* indium telluride In2Te (space group P63/mmc): r2SCAN meta-GGA electronic density of states near the Fermi level (within about 0.2 eV) 0.251 states/eV per atom
* lithium calcium silver arsenide Li2CaAg2As2 (space group R-3m): mBEEF electronic density of states near the Fermi level (within about 0.2 eV) 0.087 states/eV per atom
* intermetallic CoNi5 (space group P-62m): DFT (PBEsol) lattice parameter a 4.244 Å, lattice parameter c 3.999 Å, ρ_calc 9.382 g/cc, avg. NN distance rNN 2.446 Å, distance from nickel to the closest atom in its first coordination shell 2.444 Å, distance from nickel to the furthest atom in its first coordination sphere 2.453 Å
* Ca3GdNP2 (space group Immm): DFT (PBEsol) ρ_calc 3.820 g/cc, avg. NN distance rNN 2.517 Å, lattice parameter a 4.538 Å, b 4.598 Å, lattice parameter c 14.73 Å, mean bond length between the Gd site and its 2 nearest neighbours 2.299 Å
* strontium lead hafnium oxide Sr3PbHf2O9 (space group P-3m1): MS-PBEl heat of formation -2.7 eV per atom
* manganese germanide Mn3Ge (space group I4/mmm): DFT (PBEsol) electronic density of states near the Fermi level (within about 0.2 eV) 0.626 states/eV per atom, average vF 2.731 10⁵ m/s, electron spin polarization in an energy window around EF -53.94 %, maximum local spin moment 2.635 μ_B [experimental value: ordered moment 1.7 μB (D0_22, for Mn, 298 K, composition Mn3.4Ge, site II, alternative solution)]
* Cs2MgSnSe4 (space group I-42m): WC heat of formation -1.0 eV per atom
* MgSn2As2 (space group R-3m): r2SCAN meta-GGA elastic stiffness coefficient c33 71.31 GPa, elastic stiffness coefficient c44 31.76 GPa, ν (Hill average) 0.252, longitudinal wave velocity of the polycrystalline aggregate 4.012 km/s, transverse elastic wave velocity in the polycrystal 2.310 km/s, ΘD (elastic) 264.2 K
* In2CN2O2 (space group P-3m1): DFT (PBEsol) ρ_calc 5.732 g/cc, avg. NN distance rNN 1.738 Å, lattice parameter a 3.499 Å, lattice parameter c 8.241 Å, mean bond length between the In site and its 7 nearest neighbours 2.296 Å
* chromium tantalum tungsten nitride Cr2TaWN4 (space group P3m1): r2SCAN meta-GGA volume per atom 11 A^3/atom
* calcium aluminum phosphide CaAl2P2 (space group P63/mmc): r2SCAN meta-GGA bulk modulus K 74 GPa
* intermetallic Ag4Bi (space group C2/m), in the unit cell of Ag4Sn: DFT (PBEsol) theoretical bandgap energy 0.0 eV